Simulation summary

gas-phase dissociation InMeBr → InMe + Br; PBE0-D3(BJ)//ωB97X-D3(BJ) (remark: not checked against measurements); BDE at 0 K: 2.36 eV
unimolecular decomposition of TiH<sub>3</sub>Cl(g) to TiH<sub>2</sub>Cl(g) and H(g); ωB97M-V//ωB97X-D3(BJ) (remark: not checked against measurements); BDE at 0 K: 2.20 eV
the gas-phase dissociation MoCp(CO)3 → MoCp(CO)2 + CO; PBE0-D3(BJ)//ωB97X-D3(BJ) (remark: not checked against measurements); BDE at 0 K: 2.20 eV
gas-phase dissociation AlMeI2 → AlI2 + CH3; B2GP-PLYP-D3(BJ)//ωB97X-D3(BJ) (remark: not checked against measurements); BDE at 0 K: 3.31 eV
gas-phase dissociation WO2Et2 → W(O)Et2 + O; r2SCAN-D4//ωB97X-D3(BJ) (remark: not checked against measurements; a ground state's spin is unsure); BDE at 0 K: 7.91 eV
reaction In(O<sub>2</sub>CH)(g) → In(g) + O<sub>2</sub>CH(g); CCSD(T)//ωB97X-D3(BJ) (remark: not checked against measurements); BDE at 0 K: 4.61 eV
dissociation of RuF3(NH2) into RuF2(NH2) and F in the gas phase; ωB97M-V//ωB97X-D3(BJ) (remark: not checked against measurements; a ground state's spin is unsure); BDE at 0 K: 3.33 eV
dissociation of MoCl(CO)2 into Mo(CO)2 and Cl in the gas phase; CCSD(T)//ωB97X-D3(BJ) (remark: not checked against measurements; a ground state's spin is unsure); BDE at 0 K: 4.30 eV